Calculated properties

## Pd2Co3Pt2Ni (I-4m2), -0.75% biaxial strain in the (100) plane
r²SCAN results
c-axis lattice parameter: 14.47 angstrom
calculated density: 13.21 g/cm^3
mean distance to the closest neighbouring atom: 2.615 angstrom
shortest Ni–neighbor distance in the first coordination shell: 2.613 angstrom
longest Ni bond length in the first coordination shell: 2.699 angstrom
(100) out-of-plane strain: 1.148 %

## ordered Hg0.5Zn0.5Se0.5Te0.5 (C2, #5), P1 order with 50% unlike pairs
r²SCAN results
mean atomic volume: 28.8 Å³/atom

## BiBa5PO2 (Cm, #8)
r²SCAN results
remark: doubtful
directionally averaged hole effective mass (harmonic mean): 1.138 m0

## ordered ZnS0.5Se0.25Te0.25 (Ama2, #40)
HSE06 results
calculated density: 4.828 g/cm^3
mean distance to the closest neighbouring atom: 2.403 angstrom
unit cell dimension a: 8.034 angstrom
lattice parameter b: 8.035 angstrom
c-axis lattice parameter: 11.34 angstrom

## Al2GaB2P5 (R3m, #160), on the lattice of GaAl2B2As5
GW (G0W0@r²SCAN) results
computed direct gap Eg,dir: 1.623 eV
median optical excitation energy: 5.540 eV

## Co2Ta2Hf3 (C2/m, #12), at 4 GPa
SOGGA11 results
D(E) averaged from about 0.2 eV below to about 0.2 eV above EF: 0.788 states/eV per atom

## ZnCoBa2Se6 (Fm-3m, #225)
MACE-MPA-0 (machine-learned potential) results
remark: without LO-TO splitting
maximum zone-center phonon frequency (no LO-TO splitting): 182 cm-1

## RuInO3 (Pnma, #62)
r²SCAN results
net spin moment: 0.20 μB per atom

## In2CaGeCl6 (R3, #146)
PET-OMAD-S (machine-learned potential) results
bulk modulus B0: 23 GPa

## Ca3HfMn2O9 (P-3m1)
rSCAN results
directionally averaged hole effective mass (harmonic mean): 1.280 m0
highest spin moment of any atom: 2.705 μB

## CaAsS3 (R-3)
LDA results
computed direct gap Eg,dir: 2.065 eV

## PtTlSbO6 (P312, #149)
MACE-MPA-0 (machine-learned potential) results
remark: without LO-TO splitting
maximum zone-center phonon frequency (no LO-TO splitting): 577 cm-1